Computed values

- Mo3HfC2N2 (R-3m, no. 166): DFT-PBEsol mean atomic volume 10.5 A^3/atom
- Sc3PTe2 (C2/c, no. 15): MACE-MPA-0 (machine-learned potential) (remark: without LO-TO splitting) highest Γ-point phonon frequency 297 1/cm